First-principles data

amorphous form of InGaZnO4, O atom (bonded to 3 In and 1 Zn at 1.99 to 2.38 Å), undefected host, quenched structure no. 6 by HSE06 on r2SCAN geometries (remark: such values missed their lab check; a learned potential made the glass) -> oxygen-17 quadrupolar coupling C_Q -3.17 MHz